Computed values

PET-OMat-S (machine-learned potential) run on W2VTa3 (P4/mmm, no. 123) finished: minimum optical phonon frequency ω_min at the Γ point (imaginary modes negative) = 62.62 cm-1
GGA-PBEsol run on Sr2Ca6IrPd (Fm-3m) finished: near-Fermi-level density of states (DOS, window half-width ≈ 0.4 eV) = 0.717 states/eV per atom
LDA (VWN) run on B20 NiSi (P213), Be substituting for Si, 25% Be finished: near-Fermi-level density of states (DOS, window half-width ≈ 0.4 eV) = 0.317 states/eV per atom
GGA-PBEsol run on Sn6Nb6Ca (P6/mmm, no. 191), lead substituting for tin (site 2 of 3), 1 out of 18 finished: near-Fermi-level density of states (DOS, window half-width ≈ 0.4 eV) = 0.530 states/eV per atom
GGA-PBEsol run on Al2BP3 (Imm2, no. 44), (100) slab, 7.2 Å thick film finished: electron affinity χ = 4.77 eV
r²SCAN run on Ca3ZrTa3N8 (R-3m), neutral Ta vacancy, 30-atom cell, from the pure elements finished: formation enthalpy = 10.00 eV
WC run on GaReSi (P4/nmm, no. 129), (110) slab, 6.7 Å thick film finished: calculated energy band gap = 0.00 eV
HSE12 run on AlTa2 (I41/amd, no. 141), tungsten substituting for tantalum (next to 6 Al and 6 Ta), 1 out of 16 finished: near-Fermi-level density of states (DOS, window half-width ≈ 0.4 eV) = 0.325 states/eV per atom
HSE run on Co3Hf2Sc2 (R-3m, no. 166), (0001) slab, 14.0 Å thick film (remark: doubtful: it includes the strain energy of another functional's geometry) finished: specific surface energy = 1.63 J/m^2
r²SCAN run on Nb4Sn3 (I4/mmm) finished: cell length a = 3.605 Å, lattice constant c = 21.13 Å, crystallographic density D_x = 8.799 g/cm3, average nearest-neighbour interatomic distance = 2.928 Å, minimum interatomic distance = 2.920 Å
r²SCAN run on niobium monoxide (Pm-3m, no. 221), rhodium substituting for niobium, 1 out of 12 finished: near-Fermi-level density of states (DOS, window half-width ≈ 0.4 eV) = 0.369 states/eV per atom, spin polarisation in the vicinity of the Fermi level = 2.08 %, net spin magnetisation per cell = 1.138 Bohr magnetons, largest on-site spin moment = 0.923 Bohr magnetons
GGA-PBEsol run on TiSiSb (P4/nmm, no. 129) (remark: without LO-TO splitting) finished: highest phonon wavenumber at q = 0 (without LO–TO splitting) = 331 cm-1